Computed values

single cobalt adatom on Al(111) whose surface layer is a quarter Bi / RPBE (remark: the same calculation in r2SCAN+rVV10 missed its lab check on metal adatoms; the adatom is metastable, as it's lower once it enters or rearranges the surface; the adatom is partly embedded, or the surface buckles under it; the added element's arrangement is assumed) / Eb of the adatom relative to the free atom (negative = bound): -3.949 eV